Calculated properties

According to revTPSS, MnC₂O₆ in #14 (AFM, alternating (001) planes) (remark: doubtful: it includes the strain energy of another functional's geometry) has an energy relative to the ferromagnetic start of -11.16 meV per Mn atom.
According to DFT (PBE), Al4PN2Sb in P3m1 has a density of 3.659 g/cm³, a mean distance to the nearest neighbour of 2.141 Å, a lattice constant a of 3.224 Å, a lattice constant c of 14.55 Å and a mean distance from the N site to its 4 nearest neighbours of 1.940 Å.
According to HSE06@PBE, ilmenite NaBiO3 in R-3 has a calculated smallest direct gap of 2.710 eV.
At the SCAN level, Ta₃W₃C₅ in #8 (remark: doubtful: it includes the strain energy of another functional's geometry) shows a formation energy of -0.2 eV/atom.